## Mg3TeO6 in R-3
r²SCAN results
bulk over shear modulus: 1.78
longitudinal sound speed: 7.32 km/s
transverse sound speed: 4.15 km/s
mean sound speed: 4.61 km/s
Debye temperature: 617 K
minimum lattice thermal conductivity: 1.8 W/(m K)
measured: Debye temperature 320 K